compound	case	method	remark	result
gas-phase reaction ZrF4(SMe2) → ZrF4 + Me2S	-	ωB97M-V//PBE0-D3(BJ)	not checked against measurements	enthalpy of bond dissociation at 298 K 68.9 kJ mol⁻¹; reaction Gibbs free energy at 298 K and 1 bar 27 kJ mol⁻¹; reaction Gibbs free energy at 500 K and 1 bar -4 kJ mol⁻¹; reaction Gibbs free energy at 700 K and 1 bar -34 kJ mol⁻¹
the gas-phase reaction TaF2Cl3 → TaFCl3 + F	-	r2SCAN-D4//PBE0-D3(BJ)	-	enthalpy of bond dissociation at 298 K 550.9 kJ mol⁻¹
the gas-phase reaction Ru(CO)4(PF3) → Ru(CO)3(PF3) + CO	-	ωB97M(2)//PBE0-D3(BJ)	this method missed its lab check	enthalpy of bond dissociation at 298 K 149.5 kJ mol⁻¹
gas-phase reaction AlMe2Cl(thf) → AlMe2Cl + THF	thf: tetrahydrofuran	r2SCAN-D4//PBE0-D3(BJ)	this method missed its lab check	enthalpy of bond dissociation at 298 K 115.3 kJ mol⁻¹